Calculations on a surface W atom (bonded to H and 10 W; level with the adsorbate-free surface's top heavy atom; one of 2 alike) beside reacted PH3 (split into HP (on W) and 2 × H (on W)) on adsorbate-free W(110) (coverage = 0.88/nm2) with r2SCAN+rVV10 (remark: other products may be lower) yield a bond length W-H of 1.90 Å, a shortest bond length W-W of 2.68 Å and a longest bond length W-W of 3.16 Å.